First-principles data

Mn3Ga2Al (space group Cmmm), (100) surface, 5.7 Å film | HISS | average DOS within approximately ±0.2 eV of the Fermi level 0.272 states/eV per atom | spin polarisation of the electronic states near the Fermi level 4.63 % | largest atomic spin magnetic moment 4.277 Bohr magnetons
orthorhombic CoPt$_{3}$Ni$_{3}$(010) (space group Imm2, orthorhombic), 9.0 Å film | r²SCAN | average DOS within approximately ±0.2 eV of the Fermi level 0.960 states/eV per atom | spin polarisation of the electronic states near the Fermi level -62.01 % | largest atomic spin magnetic moment 2.217 Bohr magnetons
tetragonal HfZrAg(100) (space group P4/nmm, tetragonal), 4.6 Å film | PBEsol | average DOS within approximately ±0.2 eV of the Fermi level 1.230 states/eV per atom
tetragonal MgHfZn (space group P4/nmm, tetragonal) | BEEF-vdW | average DOS within approximately ±0.2 eV of the Fermi level 0.559 states/eV per atom | G$_{VRH}$ 38.94 GPa | VRH-averaged elastic modulus E 97.62 GPa | elastic constant C$_{11}$ 104.5 GPa | elastic constant C$_{12}$ 40.97 GPa | elastic constant C$_{13}$ 55.18 GPa
hexagonal ScAl$_{2}$(10$\bar{1}$0) (space group P6$_{3}$/mmc, hexagonal), 4.6 Å film | HSE06 | average DOS within approximately ±0.2 eV of the Fermi level 0.417 states/eV per atom
tetragonal Nb$_{3}$W$_{4}$Mo(110) (space group P4mm, tetragonal), 9.0 Å film | r²SCAN | average DOS within approximately ±0.2 eV of the Fermi level 0.743 states/eV per atom
tetragonal Ag$_{4}$Sn(110) (space group I4/m, tetragonal), 13.8 Å film | HISS | average DOS within approximately ±0.2 eV of the Fermi level 0.247 states/eV per atom
hexagonal Ti$_{2}$AlN(10$\bar{1}$0) (space group P6$_{3}$/mmc, hexagonal), 5.1 Å film | r²SCAN | average DOS within approximately ±0.2 eV of the Fermi level 0.757 states/eV per atom